Calculated properties

harmonic transition-state theory on r2SCAN+rVV10//rev-vdW-DF2 gives the surface reaction CH3CH2OH_ads → CH3CHOH_ads + H_ads on Ru(0001) with 4.9 × 10¹⁴ cm⁻² of preadsorbed C2H5 (1.02 nm² cell) (remark: the same calculation in rev-vdW-DF2 missed its lab check on clean surfaces' barriers; the layer has a lower arrangement that the search missed; the barrier may be too high, as the path starts above the reactants' lowest state; the search may have missed a lower arrangement of the layer) a log10 of the forward rate constant in s⁻¹ (200 °C) of 1.9, a log10 of the forward rate constant in s⁻¹ (300 °C) of 3.7, a log10 of the forward rate constant in s⁻¹ (400 °C) of 5.1, a log10 of the backward rate constant in s⁻¹ (300 °C, per site at unit coverages) of 5.1 and a log10 of the reaction probability per collision from the gas (300 °C, if the layer doesn't block it) of -6.8.
harmonic transition-state theory on RPBE//rev-vdW-DF2 predicts that adsorbed Ru(CO)5 splitting into adsorbed Ru(CO)4 and adsorbed CO on the Al-terminated (100) facet of RuAl, precovered with 3.1 CH3CH(CH2)CH3 nm⁻² (1.61 nm² cell) (remark: may be too fast, as any rise to the separated fragments isn't counted; the reactant is unbound in this method, so this means little) has a log10 of the forward rate constant in s⁻¹ (200 °C) of 4.5, a log10 of the forward rate constant in s⁻¹ (300 °C) of 6.1 and a log10 of the forward rate constant in s⁻¹ (400 °C) of 7.2.